formula, case, theory, remark, slope of the defect formation energy versus biaxial strain in the (110) plane (tensile positive) [meV/%], strain derivative of the defect formation energy under uniaxial tension along [100] [meV/%]
bcc Nb, Fe_Nb defect, GGA-PBEsol, this method makes the host too soft in shear; this method missed its lab check, 45, 28